Computed values

## amorphous InGaZnO₄ quenched at 270 K/ps, hydroxyl's O at interstitial H (charge +1)
r²SCAN results
remark: such values missed their lab check; a learned potential made the glass; some sites include a lasting rearrangement of the glass
size of the quadrupole coupling C_Q of ¹⁷O (mean over the 6 sites where it's bonded to 1 In and 2 Zn): 5.44 MHz